{"formula": "SnPt2Y2(1 0 0) surface", "sg": "P4/mbm, No. 127", "case": "3.8 Å film", "xc": "HISS+SOC", "remark": "doubtful", "density of states within about 0.2 eV of the Fermi level [states/eV per atom]": 0.383}
{"formula": "Y2ZnAl", "sg": "Fm-3m", "case": "Mg substituting for Zn, 1 in 8", "xc": "r2SCAN+D3(BJ)-ATM", "density of states within about 0.4 eV of the Fermi level [states/eV per atom]": 0.561}
{"formula": "Al4Ru5Cr(1 1 0) surface", "sg": "P4/mmm, No. 123", "case": "4.2 Å film", "xc": "r2SCAN+rVV10", "remark": "doubtful: it includes the strain energy of another functional's geometry", "surface energy [J/m²]": 2.78}
{"formula": "ZrHfO4", "sg": "I41/a, No. 88", "xc": "vdW-DF3-opt1", "volume [Å³ per atom]": 11.0}
{"formula": "CuBiSe2", "sg": "Pnma", "case": "As substituting for Se (4-fold site), 1 in 16", "xc": "optB86b-vdW", "calculated gap between filled and empty levels [eV]": 0.000}
{"formula": "InTi4GeC2", "sg": "P-6m2, No. 187", "case": "Va_{Ti}× center (site 1 of 2), 32-atom cell, from the pure elements", "xc": "DFT-HSE06", "remark": "doubtful: it includes the strain energy of another functional's geometry", "formation energy [eV]": 4.84}
{"formula": "FeVTa2(1 1 0) surface", "sg": "Fm-3m, No. 225", "case": "10.8 Å film", "xc": "DFT-r2SCAN", "mean distance to the nearest neighbour [Å]": 2.595, "distance between the film's outermost nuclei [Å]": 8.833, "shortest distance between two atoms [Å]": 2.499}
{"formula": "Sr7Pd2Ag2", "sg": "Imm2", "case": "neutral Ag vacancy (7-fold site), 33-atom cell, from the pure elements", "xc": "r2SCAN+SOC", "remark": "doubtful: it includes the strain energy of another functional's geometry", "formation energy [eV]": 0.50}
{"formula": "Fe2Ge(0 0 1) surface", "sg": "I4/mmm, No. 139", "case": "11.6 Å film", "xc": "DFT-r2SCAN", "mean distance to the nearest neighbour [Å]": 2.471, "distance between the film's outermost nuclei [Å]": 9.976, "shortest distance between two atoms [Å]": 2.434}
{"formula": "CdAg2GeSe3Te", "sg": "Cm, No. 8", "case": "Pb_{Ge} center, 1 in 4", "xc": "HSEsol", "calculated widest gap near the Fermi level [eV]": 0.449, "calculated gap between filled and empty levels [eV]": 0.449}
{"formula": "V3B2(1 0 1) surface", "sg": "P4/mbm, No. 127", "case": "7.9 Å film", "xc": "DFT-r2SCAN", "work function [eV]": 3.87}
{"formula": "SnAg2Te3", "sg": "Cmc21, No. 36", "xc": "DFT-HSE06", "lattice constant a [Å]": 13.69, "lattice constant b [Å]": 7.910, "lattice constant c [Å]": 7.507, "density [g/cm³]": 5.862, "mean distance to the nearest neighbour [Å]": 2.764, "shortest distance between two atoms [Å]": 2.726}
{"formula": "PbBiLaSnO6", "sg": "R3, No. 146", "xc": "PBEsol0", "calculated band gap [eV]": 3.42}
{"formula": "LaAlGe2", "sg": "Cmcm", "xc": "DFT (LDA)", "density of states within about 0.2 eV of the Fermi level [states/eV per atom]": 0.387}
{"formula": "ScGe", "sg": "C2/c, No. 15", "xc": "DFT-r2SCAN", "lattice constant a [Å]": 4.012, "lattice constant b [Å]": 10.09, "lattice constant c [Å]": 3.767}
{"formula": "Y3Ni7Ge4", "sg": "C2/m", "case": "neutral Ni-on-Ge antisite (6-fold site), 28-atom cell", "xc": "DFT-r2SCAN", "density of states within about 0.4 eV of the Fermi level [states/eV per atom]": 0.683}